Computed values

Formula  Space group  Method  Remark  Result
monoclinic Al4GaBP6  Cm  r2SCAN+D3(BJ)  -  hole mass (harmonic mean over directions) 0.392 m_e
AgCr2BiCl8  I422  EV93  not the ground state; doubtful  hole mass (harmonic mean over directions) 4.220 m_e
Hg3MgS4  P-43m  optB86b-vdW  -  hole mass (harmonic mean over directions) 0.163 m_e
trigonal MnScCsCl6  P312  r²SCAN  doubtful  hole mass (harmonic mean over directions) 6.304 m_e
Ba2FeH6  Fm-3m  PBEsol  -  hole mass (harmonic mean over directions) 6.338 m_e; shear modulus (Hill average) 21.80 GPa; Young's modulus (Hill average) 56.59 GPa; elastic constant C11 87.74 GPa; elastic constant C12 26.17 GPa
monoclinic Fe2RuOsP8  C2/m  r²SCAN  doubtful  hole mass (harmonic mean over directions) 1.441 m_e
In2GeF4  I4/mmm  r2SCAN+rVV10  -  hole mass (harmonic mean over directions) 1.782 m_e; shear modulus (Hill average) 18.93 GPa; Young's modulus (Hill average) 48.97 GPa; elastic constant C11 68.89 GPa; elastic constant C12 49.50 GPa
monoclinic Na3K2H5  C2/m  PBEsol+D3  -  hole mass (harmonic mean over directions) 2.029 m_e
orthorhombic Pb2Sn2CaS5  Imm2  PBEsol  doubtful: the gap is so narrow that the bands may be inverted  hole mass (harmonic mean over directions) 0.177 m_e
tetragonal InCuSiS4  I-4  r²SCAN  doubtful: two programs disagree under PBEsol  hole mass (harmonic mean over directions) 1.253 m_e
monoclinic Ga4InPAs4  Cm  r²SCAN  -  hole mass (harmonic mean over directions) 0.132 m_e; highest zone-centre vibration of the computed cell 350.7 cm⁻¹
Au2GaAlO4  Pnnm  PBEsol  doubtful: two programs disagree under PBEsol  hole mass (harmonic mean over directions) 1.176 m_e
tetragonal LuLiOS  P4/nmm  r²SCAN  doubtful  hole mass (harmonic mean over directions) 0.733 m_e
monoclinic Ga2Cu2SSe3  C2  PBEsol  -  hole mass (harmonic mean over directions) 0.143 m_e; shear modulus (Hill average) 32.54 GPa; Young's modulus (Hill average) 85.24 GPa; Poisson's ratio (Hill average) 0.310; longitudinal speed of sound in a polycrystal 4.681 km/s
Cd2HgSSe2  P1  r²SCAN  -  hole mass (harmonic mean over directions) 0.171 m_e; highest zone-centre vibration of the computed cell 271.7 cm⁻¹; energy of mixing from Cd3SSe2 and Hg3SSe2 in the Cc structure 1.243 meV/atom
monoclinic Y2Sr2O5  C2/m  r²SCAN  doubtful  hole mass (harmonic mean over directions) 1.348 m_e
CaMgSe2  R-3m  TASK  -  hole mass (harmonic mean over directions) 0.499 m_e
cubic Cs3SeO4F  P-43m  PBEsol  doubtful  hole mass (harmonic mean over directions) 2.428 m_e
monoclinic Lu2Si2Se7  C2/m  N12  -  hole mass (harmonic mean over directions) 0.499 m_e
TaAsO5  P4/n  r2SCAN+D3(BJ)-ATM  doubtful  hole mass (harmonic mean over directions) 3.028 m_e
tetragonal B4AsBi3  I-42m  HSE06  -  hole mass (harmonic mean over directions) 0.171 m_e
Rb2LuScS4  P-3m1  WC  -  hole mass (harmonic mean over directions) 0.581 m_e
trigonal RhNaRb2Br6  P-3m1  LDA  -  hole mass (harmonic mean over directions) 2.678 m_e
monoclinic GaBaKO3  C2/m  r²SCAN  doubtful  hole mass (harmonic mean over directions) 1.626 m_e
orthorhombic AgNaS  Cmme  TM  doubtful: it relaxed to a cell whose proportions differ from the given one's by over 8%  hole mass (harmonic mean over directions) 0.695 m_e
YGaTe2  Amm2  HSE06  doubtful  hole mass (harmonic mean over directions) 0.306 m_e
monoclinic GaAl3SiO8  Cm  r2SCAN+D3(BJ)-ATM  doubtful  hole mass (harmonic mean over directions) 4.992 m_e
Sc2ZnSiO6  R3  HLE16  -  hole mass (harmonic mean over directions) 2.041 m_e
orthorhombic CaLi2Cl2Br2  Cmmm  PBEsol+D3(BJ)  -  hole mass (harmonic mean over directions) 0.758 m_e
cubic AlLiNaKH6  F-43m  TASK  -  hole mass (harmonic mean over directions) 0.763 m_e
monoclinic BeMgPN3  Cm  r²SCAN  -  hole mass (harmonic mean over directions) 1.225 m_e; shear modulus (Hill average) 93.26 GPa; Young's modulus (Hill average) 238.6 GPa; highest zone-centre vibration of the computed cell 1087 cm⁻¹; energy of mixing from Mg2PN3 and Be2PN3 in the Cmc21 structure 115.9 meV/atom; Poisson's ratio (Hill average) 0.279
monoclinic Ca3SrBaTe5  Cm  PBEsol  -  hole mass (harmonic mean over directions) 0.324 m_e; highest zone-centre vibration of the computed cell 186.7 cm⁻¹; energy of mixing from BaCa4Te5 and BaSr4Te5 in the C2/m structure 4.885 meV/atom